Computed values

With DFT (LDA), we obtain for Li<sub>Au</sub> in hexagonal SrAuSi (P-6m2) (substitution level 1/8) a D(E) averaged from about 0.4 eV below to about 0.4 eV above E<sub>F</sub> of 0.575 states/eV per atom.
Calculations on trigonal Hf<sub>2</sub>Ta<sub>2</sub>CN<sub>3</sub> (11-20) (P-3m1) (7.7 Å slab) with hybrid DFT (HSE06) yield a computed energy band gap of 0.0 eV.
Calculations on monoclinic NbMo<sub>3</sub>S<sub>4</sub>Se<sub>4</sub> (Cm) with rVV10 yield a D(E) averaged from about 0.4 eV below to about 0.4 eV above E<sub>F</sub> of 0.350 states/eV per atom.
Calculations on Rh<sub>Si</sub><sup>0</sup> in tetragonal CaRhNiSi<sub>2</sub> (I-4m2) (cell size N<sub>atoms</sub> = 25) with DFT (r2SCAN) yield a D(E) averaged from about 0.4 eV below to about 0.4 eV above E<sub>F</sub> of 0.503 states/eV per atom.
Calculations on tetragonal Nb<sub>3</sub>Ag<sub>2</sub> (110) (I4/mmm) (9.5 Å slab) with WC yield a WF of 4.3 eV.
Calculations on V<sub>Se</sub><sup>0</sup> (site 5 of 5) in monoclinic MgZn<sub>7</sub>SSe<sub>7</sub> (Cm) (relative to the pure elements, supercell of 32 atoms) with DFT (r2SCAN) yield an E<sub>f</sub> of 3.9 eV.
With r2SCAN+SOC, we obtain for Ga substituting for Ge in TiCoGe (Pnma) (1 in 8) (remark: doubtful: it includes the strain energy of another functional's geometry) a ΔE<sub>sub</sub> of 0.5 eV.
With WC, we obtain for Sb<sub>Si</sub> in wurtz-stannite Cu<sub>2</sub>ZnSiS<sub>4</sub> (substitution level 1/4) (remark: doubtful: it includes the strain energy of another functional's geometry) a ΔE<sub>sub</sub> of 2.6 eV.
With DFT (r2SCAN), we obtain for tetragonal Cr<sub>3</sub>Rh<sub>4</sub> (100) (I4/mmm) (6.6 Å slab) (remark: doubtful: the cells may be in different spin or electronic states, so their differences needn't come from the stated change) a WF of 4.2 eV.
With PET-OMat-S (machine-learned potential), we obtain for Pd<sub>Al</sub><sup>0</sup> (13-fold site) in rhombohedral LaRuPd<sub>2</sub>Al<sub>4</sub> (R-3m) (relative to the pure elements, supercell of 32 atoms) an E<sub>f</sub> of 1.2 eV.
Calculations on Fe<sub>Cr</sub> in rhombohedral CrRu<sub>2</sub>Sn (R-3m) (substitution level 1/8) with revTPSS yield a DOS spin polarization near E<sub>F</sub> of 13.24 %, a total spin moment m<sub>s</sub> of the cell of 2.38 μ_B and a max. atomic spin moment m<sub>s</sub> of 3.176 μ_B.
With DFT (r2SCAN), we obtain for Hg<sub>In</sub> in tetragonal Sr<sub>2</sub>Cu<sub>3</sub>InGe<sub>4</sub> (P-4m2) (substitution level 1/4) an a of 4.286 Å, a unit cell dimension c of 10.72 Å, a doped-site bond distance d<sub>avg</sub>, averaged over the 8 nearest neighbours of 2.856 Å and a per-atom volume change ΔV/V<sub>0</sub> of -0.174 %.
Calculations on cubic Mg<sub>6</sub>NiO<sub>8</sub> (Fm-3m) with hybrid DFT (HSE06) yield a computed energy band gap of 3.3 eV.
Calculations on tetragonal SnGe<sub>3</sub> (I-42d) with MS-B86bl yield a D(E) averaged from about 0.4 eV below to about 0.4 eV above E<sub>F</sub> of 0.046 states/eV per atom.
With DFT (r2SCAN), we obtain for monoclinic SrZn<sub>2</sub>F<sub>6</sub> (C2/m) a computed max. energy gap near E<sub>F</sub> of 5.181 eV and a computed gap between the highest occupied and lowest unoccupied levels of 5.181 eV.
Calculations on Sb<sub>Te</sub> (site 3 of 7) in triclinic Cd<sub>3</sub>Zn<sub>4</sub>Te<sub>7</sub> (P1) (substitution level 1/14) with DFT (r2SCAN) yield a ΔE<sub>sub</sub> of 1.7 eV.
Calculations on Mg<sub>Si</sub><sup>0</sup> in tetragonal BaMg<sub>4</sub>GeSi<sub>2</sub> (P4/mmm) (cell size N<sub>atoms</sub> = 32) with HISS yield a D(E) averaged from about 0.4 eV below to about 0.4 eV above E<sub>F</sub> of 0.145 states/eV per atom.
Calculations on tetragonal YNbSi (P4/nmm) with DFT (PBEsol) yield a D(E) averaged from about 0.4 eV below to about 0.4 eV above E<sub>F</sub> of 0.823 states/eV per atom.
Calculations on the (100) surface of MgIn2Ga2 (P4/mbm) (3.6 Å film) with DFT (PBEsol) yield a WF of 4.0 eV.
Calculations on orthorhombic Sc<sub>2</sub>Fe<sub>4</sub>SiGeC<sub>2</sub> (Amm2) with DFT (r2SCAN) yield a ΔH<sub>f</sub> of -0.3 eV/atom.
With DFT (PBEsol), we obtain for Ti<sub>Sc</sub> (next to 4 Ni, 1 Pd and 3 Zn) in rhombohedral Sc<sub>4</sub>PdNi<sub>2</sub>Zn (R-3m) (substitution level 1/16) a D(E) averaged from about 0.4 eV below to about 0.4 eV above E<sub>F</sub> of 0.770 states/eV per atom.
With DFT (PBEsol), we obtain for a (111) slab of Pd<sub>6</sub>Zn<sub>2</sub>B (~9 Å thick, indexed on the ordered crystal's axes) (remark: doubtful) a D(E) averaged from about 0.2 eV below to about 0.2 eV above E<sub>F</sub> of 0.269 states/eV per atom.
With DFT (r2SCAN), we obtain for a (1 1 1) slab of CeCs2Cl6 (Fm-3m) (18.3-Å-thick slab) an EA of 5.4 eV.
Calculations on a (010) film of Ti3V2C5 (about 8 Å thick) with hybrid DFT (HSE06) yield a WF of 4.1 eV.
With BEEF-vdW, we obtain for monoclinic Rb<sub>2</sub>ZnAsH (100) (P2<sub>1</sub>/m) (13.4 Å slab) an IP of 2.6 eV.
Calculations on orthorhombic Mn<sub>4</sub>Ir<sub>2</sub>Rh<sub>4</sub>Pt<sub>2</sub>Al<sub>3</sub>Ga (Fmm2) with WC yield a computed energy band gap of 0.0 eV.
With HSE12s, we obtain for tetragonal CoCuSn<sub>4</sub> (101) (P4/mmm) (14.4 Å slab) a D(E) averaged from about 0.2 eV below to about 0.2 eV above E<sub>F</sub> of 0.307 states/eV per atom.
Calculations on a neutral Al-on-As antisite in AlAsSe3 (C2/m) (30-atom cell, from the pure elements) with DFT (LDA) (remark: doubtful: it includes the strain energy of another functional's geometry) yield an E<sub>f</sub> of -1.6 eV.
Calculations on Zn<sub>Al</sub> in cubic LaYAl<sub>2</sub> (Fm-3m) (substitution level 1/16) with PET-OMat-S (machine-learned potential) yield a ΔE<sub>sub</sub> of 0.0 eV.
Calculations on hexagonal MoRu<sub>4</sub>Co (11-20) (P-6m2) (6.7 Å slab) with DFT (PBEsol) yield a net magnetization of 0.3 μ_B/atom.
Calculations on Ir<sub>Rh</sub> (8-fold site) in tetragonal Rh<sub>3</sub>NiZn<sub>4</sub> (P4/mmm) (substitution level 1/12) with r2SCAN+SOC yield a ΔE<sub>sub</sub> of 0.5 eV.
Calculations on C<sub>i</sub><sup>0</sup> in orthorhombic ScZnGaAl (Pmmm) (relative to the pure elements, supercell of 32 atoms) with DFT (LDA) (remark: doubtful: it includes the strain energy of another functional's geometry) yield an E<sub>f</sub> of 0.9 eV.